{"formula": "Si(110), with one H on each top Si atom versus amorphous SiO2 with 4.1 OH per nm²", "case": "initial uptake of tricarbonyl(trimethylenemethane)ruthenium with no inhibitor, precursor at 10 Pa", "xc": "transition-state theory on r²SCAN+rVV10 (no better than guessing on published processes)", "remark": "this method missed its lab check on sticking probabilities; first steps on ideal surfaces, not a film's selectivity; one patch of a glass that a learned potential made; the limits are for a further step that takes 1 s or no time; the reference surface relaxed to a lower form; the slab has a lower form; this approach missed its lab check on selectivity", "lower limit of the log₁₀ uptake-rate ratio, H-terminated Si(110) to SiO2, at 250 °C": -11.1, "lower limit of the log₁₀ uptake-rate ratio, H-terminated Si(110) to SiO2, at 350 °C": -9.0, "maximum estimated log10 of the H-terminated Si(110) to SiO2 uptake-rate ratio at 250 °C": -7.6, "maximum estimated log10 of the H-terminated Si(110) to SiO2 uptake-rate ratio at 350 °C": -4.0}